DFT results

With PBE+D3(BJ), we obtain for orthorhombic ordered WS<sub>1.5</sub>Se<sub>0.5</sub> (space group Pmm2) (uniaxial [001] strain of +2%) (remark: without LO-TO splitting) an ω<sub>max</sub>(Γ) of 426 cm^-1.

Calculations on V3Mn3Sn2 (space group Pm) with MACE-MPA-0 (machine-learned potential) (remark: without LO-TO splitting) yield an ω<sub>max</sub>(Γ) of 239 cm^-1.

Calculations on rock-salt HfN (space group Fm-3m) with PBE (remark: without LO-TO splitting) yield an ω<sub>max</sub>(Γ) of 490 cm^-1.

With optB88-vdW, we obtain for rhombohedral PbSrF<sub>4</sub> (space group R-3m) (lattice fixed to that of BaSrF<sub>4</sub>) (remark: without LO-TO splitting) an ω<sub>max</sub>(Γ) of 289 cm^-1.

Calculations on Mn6TeSe5 (space group R32) with MACE-MPA-0 (machine-learned potential) (remark: without LO-TO splitting) yield an ω<sub>max</sub>(Γ) of 171 cm^-1.

Calculations on cubic ScLiSn (space group F-43m) with PET-MAD-S 1.6 (machine-learned potential) (remark: without LO-TO splitting) yield an ω<sub>max</sub>(Γ) of 440 cm^-1.

With SevenNet-l3i5 (machine-learned potential), we obtain for orthorhombic FePtPdNi (space group Pmmm) (remark: without LO-TO splitting) an ω<sub>max</sub>(Γ) of 206 cm^-1.

Calculations on monoclinic IrPt<sub>5</sub>GeSi<sub>5</sub> (space group Pm) with PET-OMat-S (machine-learned potential) (remark: without LO-TO splitting) yield an ω<sub>max</sub>(Γ) of 409 cm^-1.